Computed values

In2GeSiO7 (#8), under biaxial strain of +3.6% in the (001) plane by PBE → volume 13.3 A^3/atom
GeBiSb3Te7 (#156), under biaxial strain of -1.2% in the (0001) plane by rev-vdW-DF2 → volume 31.7 A^3/atom